Computed values

Compound	Symmetry	Case	Functional	Result
LiSn$_{3}$	I4/mmm	(116) surface plane	r2SCAN+rVV10	work function 4.0 eV
La$_{2}$SnTe	P4/mmm	-	r2SCAN+rVV10	density 6.29 g/cm³; energy above competing phases 12 meV/atom; cohesive energy 5.04 eV/atom; states at Fermi level 0.27 per eV per atom